Simulation summary

| Formula | Space group | Case | Theory | Remark | Result | experimental value |
|---|---|---|---|---|---|---|
| trigonal In2Ga3AlP6 | P3m1, trigonal | - | PBEsol | - | E_f -0.34 eV atom⁻¹ | - |
| Rh2Sb | Fm-3m | - | optB86b-vdW | - | single-crystal elastic constant C44 48.16 GPa; Poisson's ratio ν_H in the Hill approximation 0.360; isotropic aggregate V_P 4.896 km s⁻¹; aggregate shear-wave velocity V_S 2.289 km s⁻¹; Debye temperature from elastic constants 292.5 K | - |
| L12 CuNi3 | - | at 2 GPa | LDA (VWN) | doubtful | electronic density of states near the Fermi level (within about 0.2 eV) 1.301 states/eV per atom; spin polarization near E_F -43.66 % | - |
| MgSn4O5 | P63mc | - | PBEsol | - | m_e* 0.62 m_0 | - |
| NiAs-type MoN | P63/mmc | - | r²SCAN | - | electronic density of states near the Fermi level (within about 0.2 eV) 0.453 states/eV per atom; average Fermi velocity 7.156 10⁵ m/s | - |
| trigonal S (elemental sulfur) | P3_221, trigonal | -0.75% biaxial strain in the (0001) plane | r2SCAN+D3(BJ) | - | strain along the (0001) plane normal 0.058 % | - |
| tetragonal CoPd3 | P4/mmm, tetragonal | at 4 GPa | WC | - | electronic density of states near the Fermi level (within about 0.2 eV) 1.555 states/eV per atom; average Fermi velocity 2.065 10⁵ m/s; spin polarization near E_F -56.66 %; largest on-site spin moment 2.063 Bohr magnetons | CoPd3 (phase not stated) at ambient pressure: ordered moment = 2 μB (for Co, neutron diffraction) |
| cubic LiCrF3 | P2_13, cubic | - | MACE-MPA-0 (machine-learned potential) | - | volume per atom 11.7 Å³/atom | - |
| Zn2SSe | P-4m2 | +3% biaxial strain in the (001) plane | PBE | without LO-TO splitting | maximum zone-center phonon frequency (no LO-TO splitting) 256 cm⁻¹ | - |
| trigonal CSi3 | P3m1, trigonal | +1.2% biaxial strain in the (0001) plane | r²SCAN | - | unit-cell edge length a 3.458 angstrom; unit-cell edge length c 11.62 angstrom; crystal density 2.657 g/cm3; mean nearest-neighbor separation 2.051 angstrom; minimum first-shell coordination distance d_min of C 1.903 angstrom; d_max from C to its first coordination shell 2.075 angstrom | - |
| orthorhombic Li2AgAlN2 | Pmn2_1, orthorhombic | at 6 GPa | PBE | - | unit-cell edge length a 3.166 angstrom; b lattice parameter 8.100 angstrom; unit-cell edge length c 4.757 angstrom; crystal density 4.812 g/cm3; mean nearest-neighbor separation 1.964 angstrom; minimum first-shell coordination distance d_min of Ag 2.304 angstrom | - |
| hexagonal NbWS2Se2 | P-6m2, hexagonal | +2% biaxial strain in the (0001) plane | PBE+D3(BJ) | - | electronic density of states near the Fermi level (within about 0.2 eV) 0.514 states/eV per atom; E_strained − E_unstrained 10.72 meV/atom; mean in-plane normal stress in the tension-positive convention 4.440 GPa | - |
| monoclinic Pt2Ni6GeSi7 | Pm, monoclinic | -2% biaxial strain in the (001) plane | r²SCAN | - | theoretical electronic band gap 0.00 eV | - |
| trigonal Cu3Al | P-3m1, trigonal | - | PBE | - | volume per atom 12.8 Å³/atom | - |
| tetragonal ZrO2 (zirconium(IV) oxide) | P4_2/nmc, tetragonal | -3% biaxial strain in the (100) plane | PBE | - | average high-frequency dielectric constant 5.564; direction-averaged n(0) 2.359 | ZrO2 (tetragonal, P42/nmc): refractive index = 2.05 (film, visible region, approximate); unstrained ZrO2 (tetragonal, P42/nmc): electronic permittivity = 4.9 (average over directions) |
| hexagonal MoReSe4 | P-6m2, hexagonal | - | MACE-MPA-0 (machine-learned potential) | doubtful: it includes the strain energy of another functional's geometry | E_f -0.35 eV atom⁻¹ | - |
| tetragonal Cd2SSe | P-4m2, tetragonal | -1.5% biaxial strain in the (001) plane | PBEsol | - | frequency of the lowest Γ-point optical mode (negative values denote imaginary frequencies) 45.80 cm⁻¹ | - |
| tetragonal LiGaO2 (lithium metagallate) | P4_12_12, tetragonal | - | LDA | doubtful: it includes the strain energy of another functional's geometry | E_f -2.20 eV atom⁻¹ | - |
| 8H-carborundum | - | +3% biaxial strain in the (0001) plane | PET-MAD-S 1.6 (machine-learned potential) | - | E_strained − E_unstrained 30.21 meV/atom; mean in-plane normal stress in the tension-positive convention 14.84 GPa | - |
| tetragonal SrZrO3 (strontium zirconium trioxide) | P4mm, tetragonal | at 5 GPa | MACE-MPA-0 (machine-learned potential) | - | enthalpy relative to the Pm-3m phase -3.35 meV/atom | - |
| rhombohedral Tl2Al2SO3 | R-3m, rhombohedral | - | SevenNet-0 (machine-learned potential) | - | frequency of the lowest Γ-point optical mode (negative values denote imaginary frequencies) -151.2 cm⁻¹ | - |
| Cd7S6Se | R3m | -1.5% biaxial strain in the (0001) plane | PW91 | - | volume per atom 26.4 Å³/atom | - |
| tetragonal SrCaRu2O6 | I-42m, tetragonal | +1.5% biaxial strain in the (100) plane | MACE-MPA-0 (machine-learned potential) | - | E_strained − E_unstrained 3.411 meV/atom; mean in-plane normal stress in the tension-positive convention 2.979 GPa | - |
| Li2TaNbO6 | R3 | +0.75% biaxial strain in the (10-10) plane | PBEsol | doubtful | direction-averaged hole mass m_h (harmonic mean) 1.764 m_0 | - |
| tetragonal GeSi3 | P-4m2, tetragonal | -3% biaxial strain in the (100) plane | PBE | - | frequency of the lowest Γ-point optical mode (negative values denote imaginary frequencies) 108.2 cm⁻¹ | - |
| wurtzite AlAs | P63mc | - | GFN1-xTB (tight binding) | - | energy difference ΔE with respect to the zincblende phase -0.17 meV/atom | - |
| cubic KSc3VP4 | P-43m, cubic | +2.4% biaxial strain in the (001) plane, other dimensions held | PBEsol | - | electronic density of states near the Fermi level (within about 0.2 eV) 1.135 states/eV per atom; E_strained − E_unstrained 9.949 meV/atom; mean in-plane normal stress in the tension-positive convention 2.357 GPa | - |
| hexagonal NaBeSb | P6_3/mmc, hexagonal | -0.8% biaxial strain in the (0001) plane | r²SCAN | - | E_strained − E_unstrained 1.689 meV/atom; mean in-plane normal stress in the tension-positive convention -1.311 GPa | - |
| PbGeO3 | Pm-3m | - | LDA | - | Voigt–Reuss–Hill shear modulus 122.7 GPa; aggregate Young's modulus Y (VRH) 305.1 GPa; single-crystal elastic constant C11 315.9 GPa; single-crystal elastic constant C12 139.0 GPa; single-crystal elastic constant C44 152.8 GPa; Poisson's ratio ν_H in the Hill approximation 0.243 | - |
| trigonal Si6GeC5 | P31m, trigonal | -3% uniaxial strain along [11-20] | PBE+D3 | - | theoretical electronic band gap 1.08 eV | - |
| tetragonal Pd (palladium) | I4/mmm, tetragonal | - | PBEsol | - | electronic density of states near the Fermi level (within about 0.2 eV) 1.501 states/eV per atom; average Fermi velocity 4.218 10⁵ m/s | - |
| W2MoS6 | - | two-dimensional (2D) nanosheet, +0.5% biaxial strain in its plane | PBE | - | m_e* 0.36 m_0 | - |